CaPb4S5 in I4/m | DFT-r2SCAN | formation energy: -1.0 eV per atom